With DFT (LDA), we obtain for the (11-20) surface plane of AgPSr (#194) (t_film = 4.4 Å) an EA of 2.8 eV.

With DFT-r2SCAN, we obtain for the (11-20) surface of Ga5N2As2Sb (R3m) (3.7 Å film) an EA of 3.6 eV.

Calculations on the (110) surface plane of manganese gallium oxide (#12) (t_film = 5.7 Å) with N12 (remark: not the ground state) yield an EA of 3.7 eV.

Calculations on a nanosheet of PbSeTeZn with DFT-r2SCAN (remark: doubtful) yield an EA of 4.2 eV.